Calculated properties

Formula; Symmetry; Case; Functional; Remark; Work function [eV]
Nb2CrRu; P4/mmm; (110) surface, 4.4 Å film; r2SCAN meta-GGA; -; 4.37
TaNi4Al5(110) slab; #123; thickness t = 6.0 Å; r2SCAN meta-GGA; -; 4.67
Rh2CoAl(110) slab; #225; thickness t = 6.3 Å; PBEsol+SOC; -; 4.89
Cu6InSn(11-20) slab; #187; thickness t = 10.9 Å; DFT (PBEsol); -; 4.35
PdAg5; Cmmm; (100) surface, 8.1 Å film; r2SCAN+SOC; -; 4.36
Ta5Te2; I4/mmm; sheet, 2 layers; HSE06+D3(BJ); doubtful; 3.84
Y3ScAg2(101) slab; #123; thickness t = 6.8 Å; r2SCAN meta-GGA; -; 3.31
TiPd4Al3(11-20) slab; #166; thickness t = 8.7 Å; r2SCAN+SOC; -; 4.59
ScTaGa(100) slab; #129; thickness t = 9.7 Å; r2SCAN meta-GGA; -; 3.64
LaRhGe(110) slab; #109; thickness t = 12.2 Å; r2SCAN meta-GGA; -; 3.42
MoP2; Cmc21; (100) surface, 9.4 Å film; r2SCAN+rVV10; -; 4.39
Ti3Ru2Pt; P4/mmm; (110) surface, 8.8 Å film; r2SCAN+SOC; -; 4.42
Y2ScCu3; P4/mmm; (101) surface, 6.4 Å film; HSE06 hybrid DFT; -; 3.32
TiMoSi(10-10) slab; #189; thickness t = 17.8 Å; HSE12s; -; 4.31
Ti6CoS2(10-10) slab; #189; thickness t = 11.6 Å; vdW-DF-cx; -; 3.07
PtIn2; -; slab cut parallel to the (101) plane, film thickness ~11 Å; rev-vdW-DF2; -; 4.47